crystal & symmetry & functional & Debye temperature from elastic constants [K] \\
\hline
tetragonal B3N2P & I-4m2 & vdW-DF3-opt1 & 1445 \\